HfTiAg4Al2 [P-6m2, No. 187], on the lattice of HfTiPd4Al2
functional: r²SCAN
calculated bandgap energy: 0.00 eV

Sn6STe5 [C2/m, No. 12]
functional: MACE-MPA-0 (machine-learned potential)
remark: without LO-TO splitting
top zone-centre optical mode: 164 cm-1

Sr6SnSiNF [F-43m, No. 216]
functional: HSE06
volumetric mass density: 4.249 g/cm3
average nearest-neighbor distance: 2.747 angstrom
unit-cell edge length a: 10.33 angstrom
average Si-site bond length (12 nearest neighbors): 3.654 angstrom

MgInAlS4 [I-4, No. 82]
functional: optB88-vdW
remark: doubtful: it includes the strain energy of another functional's geometry
enthalpy of formation: -1.21 eV atom⁻¹

InNbO4 [F-43m, No. 216]
functional: r²SCAN
lowest optical phonon frequency at Γ (imaginary shown as negative): 11.98 cm-1

La2Ag3AuSi4 [C222, No. 21]
functional: PET-OMat-S (machine-learned potential)
average volume per atom: 19.8 Å³ per atom

SrCaNI [P-3m1, No. 164]
functional: PBEsol
electron effective mass: 0.67 m_e

MgVO2 [C2/m, No. 12]
functional: PBEsol+U
largest on-site spin moment: 2.606 μ_B